orthorhombic YTa2N4 in #63, dilute solid solution of silver / PBEsol / solution energy of Ag on the Y site 2.65 eV / solution energy of Ag on the Y site at saturation 2.65 eV / volume change per Ag atom substituting for Y 0.7 Å3